First-principles data

Crystal  System  Theory  Remark  Result
amorphous In-Zn-O with In:Zn = 1:2  Zn atom (bonded to 4 O; to 5 O without the defect; 3.73 Å from the defect) at an O vacancy (charge 0; the missing O was bonded to 3 In and 2 Zn; nearest metals Zn at 1.6 Å, In at 1.9 Å, In at 2.4 Å, Zn at 2.4 Å and In at 2.7 Å)  LAK on r2SCAN geometries  such values missed their lab check; a learned potential made the glass; includes a lasting rearrangement of the glass  nuclear quadrupole coupling constant C_Q of ⁶⁷Zn 15.6 MHz
amorphous Ga-Zn oxide (Ga:Zn = 1:5)  Zn atom (bonded to 4 O at 1.98 to 2.12 Å), defect-free, quenched sample 3  LAK on r2SCAN geometries  such values missed their lab check; a learned potential made the glass  nuclear quadrupole coupling constant C_Q of ⁶⁷Zn -22.8 MHz
amorphous Ga-Zn-O with Ga:Zn = 1:2  Zn atom (bonded to 4 O; 3.82 Å from the defect) at an O vacancy holding one H (charge +1; as H on metal; the missing O was bonded to 2 Ga and 1 Zn; nearest metals Zn at 1.9 Å, Ga at 2.0 Å, Ga at 2.4 Å, Zn at 3.2 Å and Ga at 3.3 Å)  LAK on r2SCAN geometries  such values missed their lab check; a learned potential made the glass  nuclear quadrupole coupling constant C_Q of ⁶⁷Zn 29.5 MHz
amorphous In-Zn oxide (In:Zn = 1:5)  Zn atom (bonded to 4 O; to 5 O without the defect; 2.50 Å from the defect) at an O vacancy (charge 0; the missing O was bonded to 4 Zn; nearest metals Zn at 1.6 Å, Zn at 1.7 Å, Zn at 1.8 Å, Zn at 2.5 Å and In at 3.0 Å)  r²SCAN  such values missed their lab check; a learned potential made the glass; it may ionize in a larger cell  nuclear quadrupole coupling constant C_Q of ⁶⁷Zn -19.3 MHz; EFG tensor asymmetry 0.79
amorphous Ga-Zn oxide (Ga:Zn = 1:1)  Zn atom (bonded to 3 O; 2.37 Å from the defect) at interstitial H (charge -1; as a hydroxyl; nearest metals Zn at 2.4 Å, Zn at 2.5 Å, Ga at 2.6 Å, Zn at 2.7 Å and Ga at 2.9 Å)  r²SCAN  such values missed their lab check; a learned potential made the glass; metals trap two of the electrons  nuclear quadrupole coupling constant C_Q of ⁶⁷Zn 47.4 MHz; EFG tensor asymmetry 0.83
amorphous In-Zn-O with In:Zn = 1:3  Zn atom (bonded to 4 O; 3.77 Å from the defect) at interstitial H (charge -1; as a hydroxyl; nearest metals Zn at 2.3 Å, Zn at 2.5 Å, Zn at 2.7 Å, In at 2.7 Å and In at 2.7 Å)  HSE06 on r2SCAN geometries  such values missed their lab check; a learned potential made the glass; it may ionize in a larger cell; metals trap two of the electrons, and in HSE06 such forms are almost never as stable as charge +1  nuclear quadrupole coupling constant C_Q of ⁶⁷Zn 16.1 MHz